First-principles data

* BiSbI₆ (space group #148): HSE06 (remark: doubtful: it includes the strain energy of another functional's geometry) energy of mixing from BiI3 and SbI3 in the R-3 structure 0.546 meV/atom